According to transition-state theory on r²SCAN+rVV10 (no better than guessing on published processes), the initial uptake of tetrakis(dimethylamido)hafnium after the inhibitor 3-hexyne (100 Pa; a full layer wherever it stays) on bare W(110) surface relative to amorphous TiO2 with 4.1 OH nm⁻² (at 10 Pa precursor) (remark: this method missed its lab check on sticking probabilities; first steps on ideal surfaces, not a film's selectivity; one patch of a glass that a learned potential made; this approach missed its lab check on selectivity; uptake on TiO2 is rough; uptake on W(110) is rough) has a base-10 logarithm of the uptake rate on W(110) relative to TiO2 at 150 °C of -9.2, a base-10 logarithm of the uptake rate on W(110) relative to TiO2 at 250 °C of -19.9 and a base-10 logarithm of the uptake rate on W(110) relative to TiO2 at 350 °C of -18.4.